First-principles data

According to LAK on r²SCAN geometries, an O atom (neighbours Ga at 1.79 Å (which has 3 O), Zn at 1.94 Å (4 O), Zn at 1.95 Å (4 O); 3.01 Å from the defect) at an O vacancy (charge +1; the missing O was bonded to 2 Ga and 1 Zn; nearest metals Ga at 1.7 Å, Zn at 1.9 Å, In at 2.8 Å, Ga at 2.8 Å and In at 3.4 Å) in InGaZnO₄ with an amorphous structure (remark: not checked against measurements; a learned potential made the glass; this form is never the stable one in HSE06) has an A_iso(¹⁷O) of -43.5 MHz, a smallest-magnitude principal value of the ¹⁷O hyperfine tensor of -30.5 MHz, a principal value of A(¹⁷O) with the second-largest magnitude of -31.0 MHz and a principal ¹⁷O HFCC (largest in magnitude) of -69.1 MHz.

According to LAK on r²SCAN geometries, an O atom (neighbours Zn at 1.83 Å (which has 3 O), Zn at 1.89 Å (4 O), Zn at 1.94 Å (4 O), Zn at 2.25 Å (5 O); 2.66 Å from the defect) at interstitial H (charge 0; as H on metal; nearest metals Zn at 1.7 Å, Zn at 1.8 Å, Zn at 3.0 Å, Zn at 3.1 Å and Zn at 3.3 Å) in Ga-Zn-O in the amorphous phase (Ga:Zn at. ratio 1:5) (remark: a learned potential made the glass; this form is never the stable one in HSE06) has an A_iso(¹⁷O) of -25.8 MHz, a smallest-magnitude principal value of the ¹⁷O hyperfine tensor of -1.9 MHz, a principal value of A(¹⁷O) with the second-largest magnitude of -2.2 MHz and a principal ¹⁷O HFCC (largest in magnitude) of -73.4 MHz.

According to r²SCAN, an O atom (neighbours Ga at 1.79 Å (which has 3 O), Ga at 1.82 Å (4 O), Zn at 2.08 Å (5 O); 3.11 Å from the defect) at an O vacancy holding one H (charge 0; as H on metal; the missing O was bonded to 2 Ga and 1 Zn; nearest metals Ga at 1.8 Å, Ga at 2.0 Å, Zn at 2.4 Å, Ga at 3.1 Å and Ga at 3.1 Å) in Ga-Zn-O in the amorphous phase (Ga:Zn at. ratio 5:1) (remark: not checked against measurements; a learned potential made the glass; this form is never the stable one in HSE06) has an A_iso(¹⁷O) of -11.1 MHz, a smallest-magnitude principal value of the ¹⁷O hyperfine tensor of 1.4 MHz, a principal value of A(¹⁷O) with the second-largest magnitude of 1.8 MHz and a principal ¹⁷O HFCC (largest in magnitude) of -36.5 MHz.

According to r²SCAN, an O atom (neighbours Ga at 1.98 Å (which has 4 O), Zn at 2.02 Å (3 O), In at 2.17 Å (5 O), In at 2.25 Å (6 O); 2.52 Å from the defect) at an O vacancy (charge +1; the missing O was bonded to 2 In and 2 Zn; nearest metals Zn at 1.9 Å, Zn at 2.0 Å, In at 2.4 Å, In at 2.5 Å and Ga at 3.3 Å) in amorphous In-Ga-Zn oxide (In:Ga:Zn = 2:1:1) (remark: not checked against measurements; a learned potential made the glass; it may ionize in a larger cell; this form is never the stable one in HSE06) has an A_iso(¹⁷O) of -81.0 MHz, a smallest-magnitude principal value of the ¹⁷O hyperfine tensor of -75.0 MHz, a principal value of A(¹⁷O) with the second-largest magnitude of -75.0 MHz and a principal ¹⁷O HFCC (largest in magnitude) of -94.0 MHz.

At the HSE06 on r²SCAN geometries level, an O atom (neighbours Ga at 1.90 Å (which has 3 O), Zn at 1.96 Å (3 O), Zn at 2.02 Å (4 O), In at 2.31 Å (6 O); 2.3 Å from the defect) at an O vacancy holding one H (charge 0; as H on metal; the missing O was bonded to 2 In, 1 Ga and 1 Zn; nearest metals In at 1.9 Å, Zn at 2.0 Å, Ga at 2.6 Å, In at 2.6 Å and Zn at 3.0 Å) in amorphous In-Ga-Zn oxide (In:Ga:Zn = 1:3:6) (remark: not checked against measurements; a learned potential made the glass; this form is never the stable one in HSE06) shows an A_iso(¹⁷O) of -60.0 MHz, a smallest-magnitude principal value of the ¹⁷O hyperfine tensor of -48.2 MHz, a principal value of A(¹⁷O) with the second-largest magnitude of -48.4 MHz and a principal ¹⁷O HFCC (largest in magnitude) of -83.3 MHz.

At the LAK on r²SCAN geometries level, an O atom (neighbours Ga at 1.83 Å (which has 4 O), Zn at 1.89 Å (4 O), Zn at 1.91 Å (4 O); 2.87 Å from the defect) at an O vacancy (charge +1; the missing O was bonded to 2 Ga and 2 Zn; nearest metals Zn at 1.4 Å, Ga at 1.8 Å, Zn at 2.3 Å, Ga at 2.3 Å and Ga at 3.4 Å) in amorphous In-Ga-Zn oxide (In:Ga:Zn = 1:3:2) (remark: not checked against measurements; a learned potential made the glass; this form is never the stable one in HSE06) shows an A_iso(¹⁷O) of -39.9 MHz, a smallest-magnitude principal value of the ¹⁷O hyperfine tensor of -28.4 MHz, a principal value of A(¹⁷O) with the second-largest magnitude of -28.6 MHz and a principal ¹⁷O HFCC (largest in magnitude) of -62.6 MHz.

According to r²SCAN, an O atom (neighbours Zn at 1.88 Å (which has 4 O), Zn at 2.02 Å (3 O), Zn at 2.05 Å (4 O), In at 2.24 Å (5 O); 2.55 Å from the defect) at interstitial H (charge 0; as H on metal; nearest metals Zn at 1.6 Å, Zn at 2.1 Å, Zn at 2.8 Å, Zn at 3.2 Å and In at 3.3 Å) in amorphous oxide with a metal composition of In:Ga:Zn = 1:1:2 (remark: a learned potential made the glass; the structure isn't a minimum in HSE06; this form is never the stable one in HSE06) has an A_iso(¹⁷O) of -44.2 MHz, a smallest-magnitude principal value of the ¹⁷O hyperfine tensor of -20.6 MHz, a principal value of A(¹⁷O) with the second-largest magnitude of -20.9 MHz and a principal ¹⁷O HFCC (largest in magnitude) of -91.0 MHz.

At the HSE06 on r²SCAN geometries level, an O atom (neighbours Ga at 1.86 Å (which has 4 O), Ga at 1.87 Å (3 O), Ga at 1.99 Å (4 O); 3.68 Å from the defect) at an O vacancy holding one H (charge 0; as H on metal; the missing O was bonded to 1 In and 2 Ga; nearest metals In at 1.9 Å, Ga at 2.0 Å, Ga at 2.3 Å, Ga at 3.2 Å and Ga at 3.6 Å) in In-Ga-O in the amorphous phase (In:Ga at. ratio 1:5) (remark: not checked against measurements; a learned potential made the glass; this form is never the stable one in HSE06) shows an A_iso(¹⁷O) of -77.0 MHz, a smallest-magnitude principal value of the ¹⁷O hyperfine tensor of -60.0 MHz, a principal value of A(¹⁷O) with the second-largest magnitude of -61.0 MHz and a principal ¹⁷O HFCC (largest in magnitude) of -109 MHz.

At the HSE06 on r²SCAN geometries level, an O atom (neighbours Ga at 1.84 Å (which has 4 O), Ga at 1.85 Å (4 O), In at 2.16 Å (4 O); 2.43 Å from the defect) at an O vacancy (charge +1; the missing O was bonded to 2 In and 1 Ga; nearest metals In at 2.3 Å, In at 2.4 Å, Ga at 2.9 Å, In at 3.0 Å and Zn at 3.4 Å) in amorphous oxide with a metal composition of In:Ga:Zn = 2:3:1 (remark: not checked against measurements; a learned potential made the glass; it may ionize in a larger cell; this form is never the stable one in HSE06) shows an A_iso(¹⁷O) of -127 MHz, a smallest-magnitude principal value of the ¹⁷O hyperfine tensor of -120 MHz, a principal value of A(¹⁷O) with the second-largest magnitude of -120 MHz and a principal ¹⁷O HFCC (largest in magnitude) of -142 MHz.

According to r²SCAN, an O atom (neighbours Zn at 1.90 Å (which has 3 O), Zn at 2.00 Å (4 O), In at 2.05 Å (4 O); 2.77 Å from the defect) at an O vacancy holding one H (charge 0; as H on metal; the missing O was bonded to 1 In and 3 Zn; nearest metals Zn at 1.9 Å, Zn at 2.0 Å, In at 2.2 Å, Zn at 2.2 Å and Zn at 3.1 Å) in amorphous oxide with a metal composition of In:Ga:Zn = 5:1:6 (remark: not checked against measurements; a learned potential made the glass; it may ionize in a larger cell; this form is never the stable one in HSE06) has an A_iso(¹⁷O) of -57.8 MHz, a smallest-magnitude principal value of the ¹⁷O hyperfine tensor of -53.7 MHz, a principal value of A(¹⁷O) with the second-largest magnitude of -54.6 MHz and a principal ¹⁷O HFCC (largest in magnitude) of -65.1 MHz.

According to LAK on r²SCAN geometries, an O atom (neighbours Zn at 1.97 Å (which has 4 O), Zn at 2.04 Å (4 O), In at 2.11 Å (5 O), Zn at 2.18 Å (4 O); H at 2.18 Å; 2.18 Å from the defect) at interstitial H (charge 0; as H on metal; nearest metals Zn at 1.6 Å, Zn at 1.8 Å, In at 2.7 Å, Zn at 2.9 Å and Zn at 2.9 Å) in In-Zn-O in the amorphous phase (In:Zn at. ratio 1:5) (remark: a learned potential made the glass; the structure isn't a minimum in HSE06; this form is never the stable one in HSE06) has an A_iso(¹⁷O) of -52.0 MHz, a smallest-magnitude principal value of the ¹⁷O hyperfine tensor of -29.0 MHz, a principal value of A(¹⁷O) with the second-largest magnitude of -29.0 MHz and a principal ¹⁷O HFCC (largest in magnitude) of -96.0 MHz.

At the HSE06 on r²SCAN geometries level, an O atom (neighbours In at 2.16 Å (which has 5 O), In at 2.19 Å (5 O), In at 2.19 Å (3 O), In at 2.29 Å (5 O); 3.61 Å from the defect) at an O vacancy holding one H (charge 0; as H on metal; the missing O was bonded to 3 In; nearest metals In at 2.1 Å, In at 2.5 Å, In at 2.5 Å, In at 3.3 Å and In at 3.6 Å) in In₂O₃ with an amorphous structure (remark: not checked against measurements; a learned potential made the glass; it may ionize in a larger cell; this form is never the stable one in HSE06) shows an A_iso(¹⁷O) of -60.5 MHz, a smallest-magnitude principal value of the ¹⁷O hyperfine tensor of -51.9 MHz, a principal value of A(¹⁷O) with the second-largest magnitude of -52.1 MHz and a principal ¹⁷O HFCC (largest in magnitude) of -77.6 MHz.

According to r²SCAN, an O atom (neighbours Ga at 1.85 Å (which has 4 O), Zn at 1.94 Å (4 O), In at 2.31 Å (7 O), In at 2.48 Å (6 O); 2.56 Å from the defect) at interstitial H (charge 0; as H on metal; nearest metals Zn at 1.7 Å, Zn at 2.8 Å, Ga at 2.9 Å, In at 3.2 Å and In at 3.3 Å) in amorphous oxide with a metal composition of In:Ga:Zn = 2:1:2 (remark: a learned potential made the glass; the structure isn't a minimum in HSE06; this form is never the stable one in HSE06) has an A_iso(¹⁷O) of -33.7 MHz, a smallest-magnitude principal value of the ¹⁷O hyperfine tensor of -15.8 MHz, a principal value of A(¹⁷O) with the second-largest magnitude of -16.0 MHz and a principal ¹⁷O HFCC (largest in magnitude) of -69.3 MHz.

According to HSE06 on r²SCAN geometries, an O atom (neighbours Ga at 1.87 Å (which has 3 O), Ga at 2.08 Å (6 O), In at 2.19 Å (5 O), In at 2.39 Å (6 O); 2.68 Å from the defect) at an O vacancy (charge +1; the missing O was bonded to 2 In and 1 Ga; nearest metals Ga at 1.8 Å, In at 2.2 Å, In at 2.6 Å, In at 3.2 Å and In at 3.4 Å) in In-Ga-O in the amorphous phase (In:Ga at. ratio 2:1) (remark: not checked against measurements; a learned potential made the glass; it may ionize in a larger cell; this form is never the stable one in HSE06) has an A_iso(¹⁷O) of -68.3 MHz, a smallest-magnitude principal value of the ¹⁷O hyperfine tensor of -59.2 MHz, a principal value of A(¹⁷O) with the second-largest magnitude of -59.6 MHz and a principal ¹⁷O HFCC (largest in magnitude) of -86.1 MHz.

According to r²SCAN, an O atom (neighbours Ga at 1.83 Å (which has 3 O), Zn at 2.00 Å (5 O), Ga at 2.10 Å (5 O), Zn at 2.15 Å (5 O); 3.43 Å from the defect) at an O vacancy (charge +1; the missing O was bonded to 1 In, 1 Ga and 1 Zn; nearest metals Ga at 2.0 Å, Zn at 2.2 Å, In at 2.3 Å, In at 2.9 Å and Zn at 3.2 Å) in amorphous oxide with a metal composition of In:Ga:Zn = 2:1:3 (remark: not checked against measurements; a learned potential made the glass; this form is never the stable one in HSE06) has an A_iso(¹⁷O) of -19.0 MHz, a smallest-magnitude principal value of the ¹⁷O hyperfine tensor of -9.0 MHz, a principal value of A(¹⁷O) with the second-largest magnitude of -9.1 MHz and a principal ¹⁷O HFCC (largest in magnitude) of -39.0 MHz.

According to r²SCAN, an O atom (neighbours Ga at 1.78 Å (which has 3 O), Zn at 2.00 Å (4 O), In at 2.11 Å (5 O); 2.96 Å from the defect) at an O vacancy (charge +1; the missing O was bonded to 1 In, 1 Ga and 2 Zn; nearest metals Ga at 1.9 Å, Zn at 2.0 Å, Zn at 2.4 Å, In at 2.6 Å and In at 3.4 Å) in amorphous oxide with a metal composition of In:Ga:Zn = 3:1:2 (remark: not checked against measurements; a learned potential made the glass; this form is never the stable one in HSE06) has an A_iso(¹⁷O) of -52.1 MHz, a smallest-magnitude principal value of the ¹⁷O hyperfine tensor of -35.8 MHz, a principal value of A(¹⁷O) with the second-largest magnitude of -36.6 MHz and a principal ¹⁷O HFCC (largest in magnitude) of -83.7 MHz.

According to LAK on r²SCAN geometries, an O atom (neighbours Ga at 1.86 Å (which has 4 O), Ga at 1.88 Å (4 O), Ga at 1.92 Å (3 O); 3.09 Å from the defect) at an O vacancy (charge +1; the missing O was bonded to 2 Ga and 1 Zn; nearest metals Ga at 1.8 Å, Zn at 2.2 Å, Ga at 2.9 Å, Zn at 2.9 Å and Ga at 3.2 Å) in Ga-Zn-O in the amorphous phase (Ga:Zn at. ratio 1:1) (remark: not checked against measurements; a learned potential made the glass; this form is never the stable one in HSE06) has an A_iso(¹⁷O) of -52.4 MHz, a smallest-magnitude principal value of the ¹⁷O hyperfine tensor of -45.1 MHz, a principal value of A(¹⁷O) with the second-largest magnitude of -45.4 MHz and a principal ¹⁷O HFCC (largest in magnitude) of -66.8 MHz.

According to LAK on r²SCAN geometries, an O atom (neighbours Ga at 1.82 Å (which has 3 O), Ga at 1.85 Å (5 O), Ga at 2.06 Å (5 O); 3.77 Å from the defect) at interstitial H (charge 0; as a hydroxyl; nearest metals Ga at 2.4 Å, Ga at 2.6 Å, Ga at 2.6 Å, Ga at 3.2 Å and Ga at 3.2 Å) in amorphous Ga2O3 (remark: not checked against measurements; a learned potential made the glass; this form is never the stable one in HSE06) has an A_iso(¹⁷O) of -70.5 MHz, a smallest-magnitude principal value of the ¹⁷O hyperfine tensor of -60.3 MHz, a principal value of A(¹⁷O) with the second-largest magnitude of -60.6 MHz and a principal ¹⁷O HFCC (largest in magnitude) of -90.6 MHz.

According to HSE06 on r²SCAN geometries, an O atom (neighbours Ga at 1.90 Å (which has 4 O), Ga at 1.91 Å (3 O), Ga at 1.94 Å (4 O); 2.68 Å from the defect) at an O vacancy holding one H (charge 0; as H on metal; the missing O was bonded to 2 Ga and 1 Zn; nearest metals Zn at 1.9 Å, Ga at 2.0 Å, Ga at 2.5 Å, Ga at 2.7 Å and Ga at 3.2 Å) in Ga-Zn-O in the amorphous phase (Ga:Zn at. ratio 2:1) (remark: not checked against measurements; a learned potential made the glass; this form is never the stable one in HSE06) has an A_iso(¹⁷O) of -71.0 MHz, a smallest-magnitude principal value of the ¹⁷O hyperfine tensor of -57.0 MHz, a principal value of A(¹⁷O) with the second-largest magnitude of -57.0 MHz and a principal ¹⁷O HFCC (largest in magnitude) of -100 MHz.

According to r²SCAN, an O atom (neighbours In at 2.07 Å (which has 4 O), In at 2.26 Å (6 O), In at 2.30 Å (5 O), In at 2.33 Å (5 O); 2.94 Å from the defect) at an O vacancy (charge +1; the missing O was bonded to 3 In; nearest metals In at 2.1 Å, In at 2.4 Å, In at 3.2 Å, In at 3.3 Å and Ga at 3.5 Å) in amorphous In-Ga-Zn oxide (In:Ga:Zn = 3:2:1) (remark: not checked against measurements; a learned potential made the glass; it may ionize in a larger cell; this form is never the stable one in HSE06) has an A_iso(¹⁷O) of -97.0 MHz, a smallest-magnitude principal value of the ¹⁷O hyperfine tensor of -94.0 MHz, a principal value of A(¹⁷O) with the second-largest magnitude of -94.0 MHz and a principal ¹⁷O HFCC (largest in magnitude) of -102 MHz.

According to LAK on r²SCAN geometries, an O atom (neighbours Ga at 1.85 Å (which has 4 O), Ga at 1.87 Å (5 O), Ga at 2.20 Å (5 O); 2.36 Å from the defect) at interstitial H (charge 0; as H on metal; nearest metals Zn at 2.0 Å, Ga at 2.1 Å, Ga at 2.6 Å, Ga at 2.9 Å and Ga at 3.2 Å) in amorphous oxide with a metal composition of In:Ga:Zn = 1:4:1 (remark: a learned potential made the glass; this form is never the stable one in HSE06) has an A_iso(¹⁷O) of -21.4 MHz, a smallest-magnitude principal value of the ¹⁷O hyperfine tensor of -10.9 MHz, a principal value of A(¹⁷O) with the second-largest magnitude of -11.0 MHz and a principal ¹⁷O HFCC (largest in magnitude) of -42.3 MHz.

At the r²SCAN level, an O atom (neighbours Ga at 1.87 Å (which has 4 O), In at 2.19 Å (5 O), In at 2.26 Å (4 O), In at 2.65 Å (6 O); 3.09 Å from the defect) at an O vacancy (charge +1; the missing O was bonded to 2 In and 1 Ga; nearest metals Ga at 1.7 Å, In at 1.9 Å, In at 2.7 Å, Ga at 3.1 Å and Ga at 3.3 Å) in In-Ga-O in the amorphous phase (In:Ga at. ratio 1:1) (remark: not checked against measurements; a learned potential made the glass; this form is never the stable one in HSE06) shows an A_iso(¹⁷O) of -63.4 MHz, a smallest-magnitude principal value of the ¹⁷O hyperfine tensor of -46.0 MHz, a principal value of A(¹⁷O) with the second-largest magnitude of -46.0 MHz and a principal ¹⁷O HFCC (largest in magnitude) of -98.2 MHz.

According to HSE06 on r²SCAN geometries, an O atom (neighbours Ga at 1.87 Å (which has 4 O), Ga at 1.91 Å (5 O), Ga at 1.92 Å (5 O); 2.34 Å from the defect) at interstitial H (charge 0; as H on metal; nearest metals Zn at 1.7 Å, Zn at 2.6 Å, Ga at 2.9 Å, Ga at 3.2 Å and Zn at 3.3 Å) in amorphous oxide with a metal composition of In:Ga:Zn = 1:2:1 (remark: a learned potential made the glass; the structure isn't a minimum in HSE06; this form is never the stable one in HSE06) has an A_iso(¹⁷O) of -24.6 MHz, a smallest-magnitude principal value of the ¹⁷O hyperfine tensor of -16.3 MHz, a principal value of A(¹⁷O) with the second-largest magnitude of -16.4 MHz and a principal ¹⁷O HFCC (largest in magnitude) of -41.0 MHz.

According to HSE06 on r²SCAN geometries, an O atom (neighbours Ga at 1.90 Å (which has 3 O), In at 2.10 Å (4 O), In at 2.20 Å (6 O), Zn at 2.24 Å (4 O); 2.75 Å from the defect) at an O vacancy (charge +1; the missing O was bonded to 1 In, 1 Ga and 1 Zn; nearest metals Ga at 1.7 Å, In at 2.1 Å, Zn at 2.4 Å, In at 3.5 Å and In at 3.5 Å) in amorphous oxide with a metal composition of In:Ga:Zn = 1:1:4 (remark: not checked against measurements; a learned potential made the glass; it may ionize in a larger cell; this form is never the stable one in HSE06) has an A_iso(¹⁷O) of -55.1 MHz, a smallest-magnitude principal value of the ¹⁷O hyperfine tensor of -47.3 MHz, a principal value of A(¹⁷O) with the second-largest magnitude of -47.7 MHz and a principal ¹⁷O HFCC (largest in magnitude) of -70.2 MHz.